First-principles data

r2SCAN with semicore states predicts that an O atom (bonded to 4 Zn at 1.91 to 2.09 Å) in amorphous indium-zinc oxide (1:5 In:Zn) (defect-free, quenched sample 3) (remark: such values missed their lab check; a learned potential made the glass) has a quadrupole coupling C_Q of ¹⁷O of 2.65 MHz. r2SCAN+rVV10 predicts that the reaction Hf-N + H2 → Hf-H + H-N of one molecule with one Hf-N bond in vitreous Hf2Si2O5N2 (at one 2.01 Å bond picked for a low transition state, with the attacked Hf bonded to 3 O and 2 N, and the leaving N to 4 Hf at angles of 96°, 103° and 151° to the bond, with the molecule beside it, before it reacts) (remark: a learned potential made the glass) has a Bader charge of the attacked Hf of 2.43 e, a Bader charge of the leaving N of -1.72 e, a Bader charge of the molecule's attacking H of -0.06 e and a Bader charge of the transferred H of 0.02 e. DD-PBE0 on HSE06 geometries gives a defect pair of aluminum incorporated on the germanium sublattice and aluminum incorporated on the germanium sublattice in α-quartz GeO2 in P3121, no. 152 (charge -1, spin 1/2, about C1 symmetry, nucleus: Al with 4 O at 1.72 to 1.83 Å, part of the defect, 1.83 Å from the atom with the most spin, mean of 2 alike) a quadrupole coupling eQVzz/h of ²⁷Al of 10.4 MHz and a net spin on the atom (in its Voronoi cell) of -0.005 electrons. r2SCAN predicts that rhenium incorporated on the silicon sublattice in 4H-SiC in P63mc, no. 186 (in its lowest form at each charge) (remark: not checked against measurements) has a relaxation volume (charge 0) of 6.7 Å³, a slope of the formation energy with tensile biaxial strain in the (001) plane (charge 0) of -176 meV/%, a slope of the formation energy with tensile strain under uniaxial stress along [100] (charge 0, minimum over orientations) of -79 meV/% and a slope of the formation energy with tensile strain under uniaxial stress along [100] (charge 0, maximum over orientations) of -53 meV/%.